## Ge dangling bond (backed by three Si) with added F near the interface of SiO2 on relaxed Si0.75Ge0.25(001), Si0.75Ge0.25 side of interface 2, d = 0.6 Å
HISS results
remark: one site in one model; the site was built around H, so may be tight; a lower structure may be missing; not checked against measurements
reaction energy ΔE of passivation by atom exchange with F2 molecules, for a Fermi level in the middle of the Si0.75Ge0.25 band gap (ΔE < 0 if exothermic): -4.19 eV
passivation reaction energy (negative if exothermic) from HF, releasing 1/2 H2, Fermi level at mid-gap of Si0.75Ge0.25: -1.15 eV